{"compound": "GdSb17As6TeS35", "space_group": "P1", "method": "r²SCAN+rVV10", "shear modulus of elasticity [GPa]": 15, "E [GPa]": 37}
{"compound": "Tc3Si", "space_group": "P42/n", "method": "r²SCAN", "bulk modulus [GPa]": 281}
{"compound": "LaZr2N4", "space_group": "Fd-3m", "method": "r²SCAN", "remark": "the magnetic order is undecided", "total magnetic moment per atom [μB per atom]": 0.07}
{"compound": "Mg3Sn5O13", "space_group": "P-1", "method": "BEEF-vdW", "calculated minimum direct band gap [eV]": 1.88}